Calculated properties

Crystal  Symmetry  Method  Remark  Mixing energy relative to Pb2HfTiO6 and Pb2NbTiO6 in the Pmm2 structure [meV/atom]
Pb4HfNbTi2O12  No. 38  LDA+U  doubtful: it includes the strain energy of another functional's geometry  10.85